Task: estimate the ωB97X-D3(BJ) result for gaseous LuMe2⁺ (singlet, cation of: dimethyllutetium).
Answer: Hirshfeld charge on the Lu atom 1.29 e and Hirshfeld charge on each methyl ligand -0.15 e